DFT results

Calculations on N2H4* dissociation to 2 NH2* on Rh(211) pre-covered with 5.6 Cl atoms/nm² (1.07 nm² cell) with harmonic transition-state theory on rev-vdW-DF2 (remark: this method missed its lab check on clean surfaces' barriers) yield a 200 °C forward rate constant, log10(k/s⁻¹) of 7.1, a 300 °C forward rate constant, log10(k/s⁻¹) of 8.4, a 400 °C forward rate constant, log10(k/s⁻¹) of 9.4 and a log10 of the site-normalized backward rate constant in s⁻¹ at unit coverages, 300 °C of 0.1.
Calculations on an N atom (bonded to 3 Si at 1.74 to 1.85 Å; 3.0 Å from the defect's centre; 2.0 Å into the amorphous Si4O5N2 from the interface) at an N vacancy (charge +1; 1.6 Å into the amorphous Si4O5N2 from the interface) in a stack of Si4O5N2 on Si(001) with PBEsol ΔSCF on HSE06 geometries (remark: atoms' shifts narrowly missed their lab check; one small model of the interface) yield a N 1s chemical shift relative to the same atom in the absence of the defect of 0.18 eV, a N 1s chemical shift due to initial-state effects, relative to the same atom in the defect-free system of 0.27 eV and a core-hole screening contribution to the N 1s shift with respect to the same atom in the absence of the defect of -0.09 eV.
With DD-RSH-CAM, we obtain for a Ru dopant on a Zn site in ordered Mg0.25Zn0.75Se [P-43m, no. 215] (an ordered alloy) a shortest Ru–Se bond length, q = +2 of 2.35 Å, an off-center distance of the Ru dopant, charge state +2 of 0.02 Å, a shortest Ru–Se bond length, q = +1 of 2.51 Å, an off-center distance of the Ru dopant, charge state +1 of 0.01 Å, a shortest Ru–Se bond length, q = 0 of 2.55 Å and an off-center distance of the Ru dopant, charge state 0 of 0.00 Å.
With HISS + one-dimensional multiphonon theory with HSE06 coupling, we obtain for a Zn dopant on a B site in BN [F-43m, no. 216] (net spin 2 μB at charge +1 and 1 μB at charge 0) (remark: such values missed their lab check badly, and real capture can be far faster) a hole capture cross-section σp at 300 K via direct multiphonon emission, defect charge q = 0 before capture of 1.9e-14 cm².